* Ga2S3 monolayer in the α-In2Se3 structural family, at +1% biaxial strain, in a form with sixfold metals and the middle anion centred (AbCaB), on the polar form's lattice: r2SCAN meta-GGA (remark: not checked against measurements) ΔE_tot w.r.t. the polar polymorph 538.00 meV per 5-atom cell
* gas-phase dissociative electron attachment e⁻ + ZrCp2Me → ZrCpMe⁻ + Cp: B2GP-PLYP-D3(BJ)//ωB97X-D3(BJ) (remark: not checked against measurements; a ground state's spin is unsure) 0 K thermochemical threshold energy 4.48 eV
* one Ga atom on free-standing monolayer 1H-WSe2 with one W vacancy, where it lands from above: r2SCAN+rVV10 (remark: this method missed its lab check) height above the mid-plane of the sheet 0.00 angstrom
* β-Ga2O3 (space group C2/m), Sb on Ga's site, octahedral Ga site, neutral: r2SCAN meta-GGA minimum principal value of the onsite force-constant tensor Φii of the antimony atom 12.9 eV/Å², on-site force constant of Sb along the intermediate principal axis 16.2 eV/Å², on-site spring constant k_max of antimony in the direction of greatest stiffness 18.6 eV/Å²